Simulation summary

Th-Ag-In compound Th5AgIn2 (I4/mcm) / r²SCAN / magnetic moment per atom 0.00 μB per atom
lithium borocarbide (LiBC) (P-6m2) / r²SCAN+rVV10 / magnetic moment per atom 0.00 μB per atom